Calculated properties

[r2SCAN] MoOsB₂ in P6̄m2: ρ_calc = 11.87 g/cm3, energy of cohesion = 6.71 eV/atom, Fermi-level density of states = 0.258 per eV per atom
[r2SCAN+rVV10] β-NaVO₃ in Pnma: bulk modulus B_0 = 43 GPa
[r2SCAN+U] Na₂Ca₆Mn₈H₃Si₁₅BO₄₅ (110) in P1: surface energy per unit area = 0.8 J/m^2
[RPBE] Pd₂Cu₈AgAu₁₃ (001) in Cmmm, slab: large: DFT (RPBE) adsorption energy for O* = 2.37 eV, RPBE adsorption energy of OOH = 4.36 eV, ΔE(*O) − ΔE(*OOH) (GGA-RPBE) = -1.99 eV
[r2SCAN+rVV10] LiTlBa₂Te₃ (010) in Cmce: surface energy per unit area = 0.4 J/m^2
[r2SCAN+rVV10] Cu₄TiS₄ in P4̄3m: ρ_calc = 4.68 g/cm3, ΔE vs. competing phases = 8 meV per atom, energy of cohesion = 4.46 eV/atom
[PBEsol] Li₄Ta₃W₄Re₃N₁₆ (211) in Amm2 (remark: may be polar): surface energy per unit area = 2.2 J/m^2
[the study of a defect (r2SCAN, against HSE06's band edges)] inverse spinel Mg₂SnO₄ in Imma, substitutional Mn impurity at the Sn site: defect formation energy at mid-gap under the most favorable growth conditions = 0.46 eV